Calculated properties

Formula & Space group & Theory & Result & experiment \\
\hline
CoO & Cmc2$_1$, orthorhombic & DFT (PBEsol) & mass per unit volume 5.938 g cm⁻³; average nearest-neighbor distance ⟨d$_{NN}$⟩ 1.886 Å; a 3.106 Å; length of lattice vector b 5.090 Å; c 5.302 Å; mean distance d$_{avg}$ of the 4 nearest atoms from the Co site 1.902 Å & CoO (cubic, Fm-3m): density 6.45 g/cm³ (298 K) \\
As$_3$Cd$_2$NSi$_2$ & C2, monoclinic & DFT (PBEsol) & mass per unit volume 5.391 g cm⁻³; average nearest-neighbor distance ⟨d$_{NN}$⟩ 2.129 Å; a 11.23 Å; length of lattice vector b 5.737 Å; c 5.556 Å; interaxial angle β in the conventional cell 116.6 ° & - \\
NiO$_4$S$_2$Ta$_2$ & Cm, monoclinic & r2SCAN meta-GGA & mass per unit volume 7.047 g cm⁻³; average nearest-neighbor distance ⟨d$_{NN}$⟩ 2.043 Å; a 8.320 Å; length of lattice vector b 6.621 Å; c 9.392 Å; interaxial angle β in the conventional cell 91.44 ° & - \\
ordered SnSe$_{0.8}$Te$_{0.2}$ & Immm, orthorhombic & DFT (PBEsol) & mass per unit volume 6.322 g cm⁻³; average nearest-neighbor distance ⟨d$_{NN}$⟩ 2.977 Å; a 4.250 Å; length of lattice vector b 6.029 Å; c 21.26 Å; mean distance d$_{avg}$ of the 6 nearest atoms from the Sn site 3.010 Å & - \\
BaSe & R3m, rhombohedral & HSE06 hybrid DFT & mass per unit volume 4.935 g cm⁻³; average nearest-neighbor distance ⟨d$_{NN}$⟩ 3.303 Å; a 4.582 Å; c 24.02 Å; mean distance d$_{avg}$ of the 6 nearest atoms from the Se site 3.317 Å & BaSe (cubic, Fm-3m): density 5.02 g/cm³ (298 K) \\
GaRu$_2$Sc & Fm-3m, cubic & r2SCAN meta-GGA & mass per unit volume 8.893 g cm⁻³; average nearest-neighbor distance ⟨d$_{NN}$⟩ 2.678 Å; a 6.185 Å; mean distance d$_{avg}$ of the 8 nearest atoms from the Ru site 2.678 Å & - \\
AlRu & Pm, monoclinic & r2SCAN meta-GGA & mass per unit volume 7.774 g cm⁻³; average nearest-neighbor distance ⟨d$_{NN}$⟩ 2.516 Å; a 6.190 Å; length of lattice vector b 3.003 Å; c 6.569 Å; interaxial angle β in the conventional cell 116.4 ° & AlRu (B2, Pm-3m): density 7.95 g/cm³ \\
Sc3GeTe2 & P-3m1 & r2SCAN meta-GGA & mass per unit volume 5.304 g cm⁻³; average nearest-neighbor distance ⟨d$_{NN}$⟩ 2.827 Å; a 4.057 Å; c 10.16 Å; mean distance d$_{avg}$ of the 6 nearest atoms from the Sc site 2.896 Å & - \\
IrNiSi$_2$Zr & I-4m2, tetragonal & r2SCAN meta-GGA & mass per unit volume 9.120 g cm⁻³; average nearest-neighbor distance ⟨d$_{NN}$⟩ 2.442 Å; a 3.788 Å; c 10.11 Å; mean distance d$_{avg}$ of the 4 nearest atoms from the Ir site 2.340 Å & - \\
Rb2BaThSe4 & P2/m & r2SCAN meta-GGA & mass per unit volume 4.949 g cm⁻³; average nearest-neighbor distance ⟨d$_{NN}$⟩ 3.117 Å; a 8.007 Å; length of lattice vector b 4.521 Å; c 8.351 Å; interaxial angle β in the conventional cell 108.1 ° & - \\
LiNSeSr$_2$ & P4/mmm, tetragonal & r2SCAN meta-GGA & mass per unit volume 4.199 g cm⁻³; average nearest-neighbor distance ⟨d$_{NN}$⟩ 2.504 Å; a 5.185 Å; c 4.047 Å; mean distance d$_{avg}$ of the 12 nearest atoms from the Se site 3.415 Å & - \\
Au$_3$In & P4/mmm, tetragonal & r2SCAN meta-GGA & mass per unit volume 15.47 g cm⁻³; average nearest-neighbor distance ⟨d$_{NN}$⟩ 2.812 Å; a 3.665 Å; c 5.643 Å; mean distance d$_{avg}$ of the 12 nearest atoms from the In site 3.051 Å & - \\
BaCa$_2$I$_6$ & P-31m, trigonal & r2SCAN meta-GGA & mass per unit volume 3.905 g cm⁻³; average nearest-neighbor distance ⟨d$_{NN}$⟩ 3.175 Å; a 8.015 Å; c 7.481 Å; average distance between I and its 3 nearest neighbours 3.249 Å & - \\
ordered Ge$_{0.6}$Si$_{0.4}$ & R-3m, rhombohedral & r2SCAN meta-GGA & mass per unit volume 4.212 g cm⁻³; average nearest-neighbor distance ⟨d$_{NN}$⟩ 2.391 Å; a 3.941 Å; c 48.20 Å; mean distance d$_{avg}$ of the 4 nearest atoms from the Ge site 2.421 Å & - \\
Al$_3$GaSb$_2$SnTe & Cm, monoclinic & r2SCAN meta-GGA & mass per unit volume 4.460 g cm⁻³; average nearest-neighbor distance ⟨d$_{NN}$⟩ 2.653 Å; a 8.761 Å; length of lattice vector b 8.752 Å; c 7.588 Å; interaxial angle β in the conventional cell 124.9 ° & - \\
Ba2SrW2O9 & R-3m & r2SCAN meta-GGA & mass per unit volume 7.494 g cm⁻³; average nearest-neighbor distance ⟨d$_{NN}$⟩ 2.081 Å; a 5.663 Å; c 20.92 Å; average distance between Ba and its 12 nearest neighbours 2.894 Å; average distance between Sr and its 12 nearest neighbours 2.783 Å & - \\